Ca₂Sn₃ [Immm, No. 71] | GGA-PBEsol | heat of formation -0.55 eV/atom
InAl3AsSb3 [Amm2] | GGA-PBEsol | heat of formation -0.15 eV/atom
CuInGeS₄ [I-4, No. 82] | GGA-PBEsol | heat of formation -0.46 eV/atom
KMg₂BO₃Br₂ [R32, No. 155] | MS1 | heat of formation -2.42 eV/atom